Simulation summary

amorphous In-Ga-Zn-O (In:Ga:Zn = 2:2:1), Ga atom (bonded to 4 O at 1.82 to 1.89 Å) (the higher in coupling of 2 such), quenched sample no. 4, free of defects by r2SCAN with semicore states (remark: such values missed their lab check; a learned potential made the glass) -> C_Q(⁷¹Ga) 27.4 MHz
wurtzite AlN, Be at the Al position complexed with an Al monovacancy, overall spin moment 2 μB when the defect charge is +2, 1 μB when it is +1 by r²SCAN (remark: the same atoms are lower as another defect; this method missed its lab check) -> (2+/+) double donor level above the valence band 0.26 eV, (2+/+) double donor level below the conduction band 4.64 eV
amorphous sp² network of BN, one H2 molecule by r2SCAN on r2SCAN+rVV10 geometries (remark: not checked against measurements; the glass is a bond-switching model; for the intact gas, which may also react with the glass) -> binding energy at the deepest site in the host (free gas as zero, negative if bound, median across 5 cells) -0.05 eV
monoclinic HfO2 (space group P21/c), Cd on Hf's site, in its lowest form at each charge by HSE06 (remark: not checked against measurements) -> relaxation volume of the defect with charge 0 7.3 Å³, strain derivative of the formation energy in charge state 0 under tensile biaxial strain in the (001) plane -179 meV/%, ∂E<sub>form</sub>/∂ε for [100] uniaxial loading with free lateral relaxation, tensile strain positive, charge 0 -82 meV/%
F-atom loss on electron ionization of gaseous GeFBr (products: GeBr⁺ + F + 2 e⁻) by ωB97M-V//ωB97X-D3(BJ) (remark: not checked against measurements) -> thermodynamic threshold energy at 0 K 12.63 eV
the gas-phase reaction Se(OEt)2 → Se(OH)(OEt) + C2H4 by PBE0-D3(BJ) (remark: not checked against measurements) -> single-step barrier height in enthalpy at 298 K 234.6 kJ/mol, single-step entropy of the transition state relative to the reactants at 298 K and 1 bar 9 J/(mol K)
wurtzite AlN with Ca on 8.33% of the cation sites and Si on 8.33% of the cation sites, (0001) film at +1% biaxial strain, one quasi-random Al40Ca4Si4N48 cell, single domain by LDA (remark: not checked against measurements) -> piezoelectric stress coefficient e<sub>33</sub> 1.87 C/m2, piezoelectric stress coefficient e<sub>31</sub> -0.55 C/m2, piezoelectric stress coefficient e<sub>15</sub> -0.34 C/m2, thin-film piezoelectric stress constant e31,f (clamped) -1.27 C/m2
α-cristobalite SiO2(101) with 4.9 single silanols per nm², O atom (in C8H21HfN2O2; bonded to C and Hf) of the adsorbed product of the step O-Hf(NEtMe)3* + glycol → O-Hf(NEtMe)2(OCH2CH2OH)* + HNEtMe (earlier: Hf(NEtMe)4 binds at O-H and loses NEtMe as HNEtMe), coverage 0.61 per nm² by HSE06 ΔSCF on r2SCAN+rVV10 geometries (remark: its lab check passed, but had no case like this; the product may have lower forms) -> BE(O 1s) relative to E<sub>vac</sub> of the surface prior to adsorption (single-line experimental calibration) 536.93 eV, O 1s CLS relative to the substrate component -1.03 eV
hexagonal GaN, Au at the Ga position, overall spin moment 2 μB when the defect charge is 0, 1 μB when it is -1 by HISS -> offset ΔQ of the potential energy curve minima for charge states 0 and -1 2.67 amu^½ Å, maximum atomic displacement between charge states 0 and -1 0.16 angstrom
amorphous InGaZnO4, Ga atom (bonded to 5 O; 3.82 Å from the defect) at an O vacancy (charge 0; the missing O was bonded to 3 In and 1 Zn; nearest metals Zn at 1.6 Å, In at 1.6 Å, In at 2.3 Å, In at 2.5 Å and Ga at 3.6 Å) by r²SCAN (remark: such values missed their lab check; a learned potential made the glass; the sign means little, as η is near 1) -> C_Q(⁷¹Ga) -13.7 MHz, quadrupolar asymmetry parameter η<sub>Q</sub> 1
otherwise Cl-saturated Ge(001)(2×1), reaction B2H6(g) → BH3* + BH3(g) (dissociative adsorption) at the two atoms of one dimer (bare Ge and bare Ge), 2.56 nm² supercell by HSE06-D3(BJ)//r2SCAN+rVV10 with a ωB97M-V cluster correction (remark: not checked against measurements) -> binding energy before reaction (negative if bound) -0.57 eV, reaction energy from separated reactants to separated products 0.63 eV
the aqueous cleavage of the Si-N bond of SiF3-N(SiH3)2 (a cluster model of silicon nitride) by H2SO4, 3 further explicit waters, etchant at 1 mol/L, its parts already together, an alternative to the lowest path found, associative path by ωB97M-V/C-PCM//B3LYP-D4 (remark: this method missed its lab check; rough, as a constrained structure stands in for a saddle; ωB97M-V's Si-N barriers are far below those from measured etch rates) -> Gibbs energy of activation at 25 °C taken as the largest increase from the reactants or any preceding minimum 50.7 kJ/mol
bare Pt(111), reaction MoCl5 → MoCl5* (between the inhibitors) at a full inhibitor layer of trimethoxy(propyl)silane (bound by Si(nPr)(OMe)3 → SiC6H15O3* + ½ H2; 1.8 per nm²), 1.67 nm² cell by r2SCAN+rVV10 (remark: not checked against measurements; the inhibitors move aside, over an unknown barrier; the top may be a constrained point on the way into the layer) -> transition-state level, with the zero of energy at the separated reactants -1.30 eV
clean Co(0001), band of the symmetric C-H stretch of CH2 bonded to C and S (one mode per cell) at the reacting site after the step EtSH → SEt* + H* (EtSH dissociates at a bond to H), 0.8 nm² surface cell by r2SCAN+rVV10 (remark: the product may have lower forms) -> d<sub>avg</sub> of the bonds involved in the stretching mode 1.092 angstrom, bond-parallel Cartesian force constant k<sub>∥</sub> between the two bonded atoms 30.5 eV/Å²
HfO2/SiO2 on Si(001) (model 2), mean line of the regular Hf atoms inside the amorphous HfO2 in a stack by r2SCAN ΔSCF on HSE06 geometries (remark: one small model of the interface) -> difference of the Hf 4f binding energy from that of gaseous HfF4 (the solid's counted from the valence band maximum of Si, and the gas's from the vacuum level) -8.24 eV
the gas-phase dissociative electron attachment e⁻ + GeMe(OMe) → Ge(OMe) + CH3⁻ by ωB97M-V//ωB97X-D3(BJ) (remark: not checked against measurements) -> thermodynamic threshold energy at 0 K 2.75 eV
the reaction TiCpCl3(g) + 12 Al(CH3)2Cl(g) + 5 H2(g) → Al3Ti(s) + 6 Al(CH3)Cl2(g) + 3 AlCl(g) + 23 CH3(g) by r2SCAN+rVV10//rev-vdW-DF2 (remark: this method missed its lab check, putting depositions too far uphill) -> electronic reaction energy ΔE<sub>r</sub> 40.94 eV, Gibbs free energy of reaction at 200 °C and 1 bar partial pressure of each gas 29.98 eV, Gibbs free energy of reaction at 300 °C and 1 bar partial pressure of each gas 27.99 eV, Gibbs free energy of reaction at 400 °C and 1 bar partial pressure of each gas 26.03 eV
amorphous In-Ga-Zn oxide (In:Ga:Zn = 3:1:1), O atom (bonded to 2 In and 1 Ga; 3.62 Å from the defect) at interstitial H (charge -1; as a hydroxyl; nearest metals Zn at 2.3 Å, Zn at 2.4 Å, Ga at 2.5 Å, Ga at 2.6 Å and In at 2.6 Å) by HSE06 on r2SCAN geometries (remark: such values missed their lab check; a learned potential made the glass; it may ionize in a larger cell; metals trap two of the electrons, and in HSE06 such forms are almost never as stable as charge +1) -> oxygen-17 quadrupolar coupling C_Q 4.19 MHz
an extra Y atom in amorphous Si3N4, mean over cells' lowest sites by HSE06 on r2SCAN geometries (remark: not checked against measurements; a learned potential made the glass; the guest binds to a flaw of the glass in some cells; an electronic state is unsure; charge or spin leaves the guest in some cells) -> (+/0) donor level above the valence band 2.92 eV
pseudomorphic Re on monolayer WSe2, 1 monolayer by r2SCAN+rVV10 (remark: a form with a torn or sheared substrate is lower) -> surface work function 5.37 eV, shortest distance between the first layer and substrate Se atoms 2.48 angstrom, Bader charge per atom in the first layer 0.26 e, abs(m<sub>s</sub>) per atom in the topmost layer, Hirshfeld partitioning 1.48 μB, ε<sub>d</sub> − E<sub>F</sub> (top layer) -0.72 eV
interstitial nitrogen at the commensurate interface between tetragonal-phase MoSi<sub>2</sub>(110) and silicon-terminated 3C-SiC(111), areal solute density 1/0.71 nm⁻², commensurate 4:9 surface cells, θ = 0.1°, ε(SiC) = -2%, -2.3% by RPBE (remark: not checked against measurements; an idealized interface, with no sites tried inside the SiC) -> minimum segregation energy over all sites, referenced to an interstitial site in bulk MoSi<sub>2</sub> (negative = attractive) -4.23 eV
oxygen vacancy (V_O) in amorphous indium gallium zinc oxide with In:Ga:Zn = 2:1:2, sample-averaged value by DD-PBE0 + transition-state theory with r2SCAN prefactors (remark: a learned potential made the glass; not checked against measurements) -> log10 defect diffusivity (cm²/s), 100 °C, E<sub>F</sub> at conduction band minimum, trapping at q = 0 -23.1, log10 defect diffusivity (cm²/s), 200 °C, E<sub>F</sub> at conduction band minimum, trapping at q = 0 -18.5, log10 defect diffusivity (cm²/s), 300 °C, E<sub>F</sub> at conduction band minimum, trapping at q = 0 -15.4, log10 defect diffusivity (cm²/s), 400 °C, E<sub>F</sub> at conduction band minimum, trapping at q = 0 -13.3
Ru(0001) with one hcp-bound O atom per four top-layer Ru atoms (2×2 periodicity), O atom (bonded to C) of intact adsorbed CO, coverage 0.99 × 10¹⁴ cm⁻² by r2SCAN ΔSCF on r2SCAN+rVV10 geometries (remark: not checked against measurements) -> O 1s binding energy plus the adsorbate-free surface's work function minus the 1s binding energy of O bonded to C in gaseous CO -5.61 eV, O 1s binding-energy shift excluding final-state relaxation, relative to O bound to C in gaseous CO and aligned to the vacuum level by adding the adsorbate-free work function -0.70 eV, final-state component ΔE<sub>final</sub> of the O 1s shift from O bonded to C in CO gas, after addition of the work function of the surface without adsorbate -4.91 eV
MnP-type NiSi, antisite Ni on the Si sublattice by RPBE (remark: not checked against measurements) -> relaxation volume -0.5 Å³, dE_f/dε for biaxial strain in the (001) plane, tension positive 92 meV/%, slope of defect formation energy vs. axial tensile strain, uniaxial stress in the [100] direction -22 meV/%
amorphous In-Ga-Zn-O (In:Ga:Zn = 1:3:6), Ga atom (bonded to 4 O; 2.86 Å from the defect) at an O vacancy (charge +2; the missing O was bonded to 1 In, 2 Ga and 1 Zn; nearest metals Zn at 2.3 Å, In at 2.6 Å, Ga at 2.8 Å, Ga at 2.9 Å and Ga at 3.1 Å) by r²SCAN (remark: such values missed their lab check; a learned potential made the glass) -> C_Q(⁷¹Ga) -20.0 MHz, quadrupolar asymmetry parameter η<sub>Q</sub> 0.52
initially bare CoSi2(111), ending in a Si-Co-Si trilayer, after adsorbing 8.2 H per nm², reaction H(g) → H(surface), 1.10 nm² supercell by RPBE//r2SCAN+rVV10 (remark: not checked against measurements) -> avg. reaction energy, zero to current coverage -2.57 eV
Ti-for-Hf substitution at the (100)-plane 180° ferroelectric domain wall in o-phase (Pca2_1) Hf<sub>0.5</sub>Zr<sub>0.5</sub>O<sub>2</sub>, with the tetragonal pattern reversed and the polar layers in register, cations ordered in planes that alternate along c, charge 0, defect at (0, 0, 0) of the non-polar parent's cell, one defect per 51 Å² of wall by HSE06 on r2SCAN+rVV10 geometries (remark: not checked against measurements) -> magnitude of ΔE between the domains on either side of the wall 0.003 eV
one In atom on free-standing monolayer 1H-MoS2 with O in place of one S of the upper face, where it lands from above, in a periodic sheet of 81 atoms by r2SCAN+rVV10 (remark: the spin state depends on the k-mesh) -> highest occupied level relative to vacuum on the atom side -4.20 eV, bottom empty electronic level, measured from the vacuum level on the side where the atom sits -4.12 eV
electron-impact ion-pair formation from gas-phase ReOF<sub>3</sub> giving ReOF<sub>2</sub>⁺ and F⁻ by B2GP-PLYP-D3(BJ)//ωB97X-D3(BJ) (remark: not checked against measurements; a ground state's spin is unsure) -> thermodynamic threshold energy at 0 K 10.40 eV
B1 MgO, Fe at an interstitial site, net charge: +1, number of unpaired electrons: 3 by HSE06 (remark: rough, as an atom is too loosely held to be harmonic) -> on-site IFC of Fe (softest axis) 13.0 eV/Å², on-site IFC of Fe (intermediate axis) 21.7 eV/Å², on-site force constant of Fe along the stiffest direction 31.0 eV/Å²
gas-phase dissociative ionization e⁻ + SnCl4(OMe2) → SnCl4 + Me2O⁺ + 2 e⁻ by ωB97M-V//ωB97X-D3(BJ) (remark: not checked against measurements) -> thermodynamic threshold energy at 0 K 10.13 eV
monoclinic Re<sub>3</sub>P<sub>4</sub> (space group No. 12), crystal structure from r²SCAN, cell edges b, c, a in order of increasing length by r2SCAN with spin–orbit coupling + Boltzmann transport with a constant relaxation time (remark: the same calculation in r2SCAN missed its lab check on Hall coefficients for a constant mean free path; the mean Hall coefficient's sign depends on the scattering that is assumed; so anisotropic that a polycrystal's value can lie far from the mean) -> direction-averaged ordinary low-field Hall coefficient R<sub>H</sub> at 295 K (negative for electrons) 1.11 ×10⁻¹⁰ m³/C